WC run on KInSTe (Cc) (remark: doubtful: it includes the strain energy of another functional's geometry) finished: formation energy per atom = -0.78 eV/atom
DFT (LDA) run on trigonal ordered Sn0.125Ge0.125Si0.75 (P3m1) finished: formation energy per atom = 0.09 eV/atom
DFT (PBEsol) run on tetragonal NbPd3W2 (P4/mmm) finished: formation energy per atom = -0.07 eV/atom
r2SCAN+D3(BJ) run on BeCdZn4S2TeSe3 (P1) (remark: doubtful: it includes the strain energy of another functional's geometry) finished: formation energy per atom = -0.81 eV/atom
MS-PBEl run on tetragonal Cu3Ga4Ti (P4/mmm) finished: formation energy per atom = -0.20 eV/atom
DFT (PBEsol) run on Ta2VSi2 (P4/mbm) finished: formation energy per atom = -0.59 eV/atom
DFT (PBEsol) run on trigonal Ba2O2SeTeZn2 (P3m1) finished: formation energy per atom = -1.72 eV/atom
MACE-MPA-0 (machine-learned potential) run on monoclinic Al2Ca6O (C2/m) finished: formation energy per atom = -0.76 eV/atom